DFT results

NbRh2Pd (space group No. 123), zinc dopant on a palladium site, 1 in 8 | optPBE-vdW | energy of substitution -0.15 eV
strontium oxyorthosilicate (space group No. 130), gallium dopant on a silicon site, 1 in 4 | r2SCAN meta-GGA | net magnetic moment of the simulation cell (spin only) 1 μB | largest local magnetic moment (spin contribution) 0.226 μB